Calculations on a single Rh impurity in organosilicate low-k glass (SiCOH) with one methyl group for each three Si (q = -1 e, Fermi level in mid-gap, arithmetic mean over the global-minimum sites of the cells) with r2SCAN+rVV10 on r2SCAN geometries (remark: not checked against measurements; the glass is a bond-switching model) yield an incorporation energy with respect to bulk Rh of 4.85 eV and an insertion energy relative to an isolated Rh atom of -0.94 eV. With PBEsol on r2SCAN geometries, we obtain for La on a lattice site in silver (space group Fm-3m, #225) (remark: not checked against measurements) a heat of solution of La from bulk lanthanum of -0.24 eV.